Simulation summary

CsH2I (space group #59), +2.4% isotropic strain within the (001) plane by WC => energy difference ΔE with respect to the unstrained lattice 1.535 meV per atom, average in-plane stress (σxx + σyy)/2 (tensile > 0) 0.331 GPa